rhenium trioxide (Pmmm, no. 47) was studied in DFT (r2SCAN), where its total magnetic moment per atom equals 0.00 Bohr magnetons per atom.
CoGeF6 (R-3, no. 148) was studied in r²SCAN+U, where its ΔH_f equals -2.58 eV per atom.
Within DFT (r2SCAN), Tm3ScS6 (R-3) is found to have a ΔH_f of -2.33 eV per atom.
Ti2W4Ni3B6 (titanium tungsten nickel boride) (Immm, no. 71) was studied in DFT (r2SCAN), where its mass density equals 11.62 g/cm³, its energy above the convex hull of competing phases equals 19 meV atom⁻¹ and its N(E_F) equals 0.33 per eV per atom.
Within r²SCAN+rVV10, potassium tetrafluorogallate (I-42m, no. 121) is found to have a mass density of 3.03 g/cm³, an energy above the convex hull of competing phases of 133 meV atom⁻¹ and a cohesion energy of 4.15 eV per atom.
KNiF4 (potassium nickel fluoride) (Cmcm, no. 63) was studied in r²SCAN+U, where its maximum local magnetic moment equals 0.95 μB, its magnetization equals 0.00 T and its E(lowest non-FM order) − E(FM) equals -43 meV per magnetic atom.
Within DFT (r2SCAN), double perovskite ReCa3O6 is found to have an average volume per atom of 12.8 Å³/atom.
When Tl2HfCl6 (Fm-3m) is measured, the density is 5.25 g/cm³. Within DFT (PBE), Tl2HfCl6 (I4/m) is found to have a mass density of 4.75 g/cm³ and a cohesion energy of 3.69 eV per atom.
Within r²SCAN+rVV10, AgLiB2O4 (P-1, no. 2) is found to have a computed E_g^dir of 2.34 eV.
ScTiCrB6 (scandium titanium chromium boride) (Pmma, no. 51) was studied in DFT (PBE), where its mass density equals 4.38 g/cm³, its energy above the convex hull of competing phases equals 19 meV atom⁻¹, its cohesion energy equals 6.48 eV per atom and its N(E_F) equals 0.14 per eV per atom.
ZnBiO2I (P4mm, no. 99) was studied in DFT (PBE), where its computed band gap equals 1.80 eV.
Within DFT (r2SCAN), Ba4Ru3O10 (barium ruthenium oxide) (Cmce, no. 64) is found to have a ΔH_f of -2.16 eV per atom.
SrCrF4 (strontium chromium fluoride) (I4/mcm, no. 140) was studied in PBE+U, of the electrons alone, where its refractive index equals 1.544 and its linear birefringence equals 0.001.
Eu3V2O7 (europium vanadium oxide) (I4/mmm, no. 139) was studied in DFT (r2SCAN), where its maximum local magnetic moment equals 6.62 μB and its magnetization equals 1.83 T.
RbLuW2O8 (rubidium lutetium tungsten oxide) (P4/nnc, no. 126) was studied in hybrid DFT (HSE06), where its average volume per atom equals 15.2 Å³/atom.
Within r²SCAN+rVV10, CuTl2SbSe3 (P213, no. 198) is found to have a mass density of 6.92 g/cm³ and a cohesion energy of 3.12 eV per atom.
MnCr2O8 (manganese chromium oxide) (P-1, no. 2) was studied in r²SCAN+U, where its computed E_g^dir equals 1.77 eV.
Experimentally, MoF3 (distorted ReO3 type, R-3c) has an ordered moment of 3 μB (for Mo). Within hybrid DFT (HSE06), molybdenum trifluoride (Pm-3m, no. 221) is found to have a maximum local magnetic moment of 1.71 μB, a magnetization of 0.00 T and an E(lowest non-FM order) − E(FM) of -136 meV per magnetic atom.
Within DFT (r2SCAN), LuYAu2Si2 (P-6m2) is found to have a mass density of 10.04 g/cm³, an energy above the convex hull of competing phases of 0 meV atom⁻¹, a cohesion energy of 4.98 eV per atom and a N(E_F) of 0.29 per eV per atom.
Within DFT (PBE), TbCo2B2 (I4/mmm) is found to have an average volume per atom of 11.9 Å³/atom.
Within LDA+U, CaMn2P2 (calcium manganese phosphide) (P-3m1, no. 164) is found to have a GBT spin-spiral twist rate of 257 ° per nm.
Within DFT (r2SCAN), Sr2AlRhO6 (strontium aluminum rhodium oxide) (Fm-3m, no. 225) is found to have a mass density of 5.87 g/cm³, an energy above the convex hull of competing phases of -22 meV atom⁻¹, a cohesion energy of 5.38 eV per atom and a N(E_F) of 0.28 per eV per atom.
CaFe2O4-type Cr2NaO4 was studied in DFT (r2SCAN), where its maximum local magnetic moment equals 2.12 μB, its magnetization equals 0.86 T, its Fermi-level spin polarization magnitude equals 100 % and its E(lowest non-FM order) − E(FM) equals 12 meV per magnetic atom.
Within a study of an altermagnet's splitting in HSE06 (with r²SCAN's k-mesh correction), Li3MnAgAs2 (lithium manganese silver arsenide) (I212121, no. 24) (remark: from a coarse k-mesh) is found to have an average altermagnetic splitting ⟨ΔE⟩ from HSE06 of 0.044 eV.